Computed values

When As on Al's site in AlSb in F-43m (neutral, 1e20 defects/cm³) is calculated with HSE06 (partly with r²SCAN force constants) + T-matrix and Boltzmann transport (remark: the same calculation in r2SCAN missed its lab check; from a small supercell, whose images affect the defect strongly), the mean phonon-defect scattering rate from the mass change alone (0.5 THz) is 0.010 ns⁻¹, the mean phonon-defect scattering rate from the mass change alone (1 THz) is 0.23 ns⁻¹, the mean phonon-defect scattering rate from the mass change alone (1.5 THz) is 3.2 ns⁻¹, the mean phonon-defect scattering rate from the mass change alone (2 THz) is 13 ns⁻¹ and the mean phonon-defect scattering rate from the mass change alone (3 THz) is 7.8 ns⁻¹.
When a Ga-on-In substitution (Ga(In)) in zinc-blende indium phosphide (uncharged defects, concentration 1×10^20 cm^-3) is calculated with HSE06 (partly with r²SCAN force constants) + T-matrix and Boltzmann transport (remark: the same calculation in r2SCAN missed its lab check), the mean phonon-defect scattering rate from the mass change alone (0.5 THz) is 0.0070 ns⁻¹, the mean phonon-defect scattering rate from the mass change alone (1 THz) is 0.14 ns⁻¹, the mean phonon-defect scattering rate from the mass change alone (1.5 THz) is 1.1 ns⁻¹, the mean phonon-defect scattering rate from the mass change alone (2 THz) is 7.1 ns⁻¹ and the mean phonon-defect scattering rate from the mass change alone (3 THz) is 42 ns⁻¹.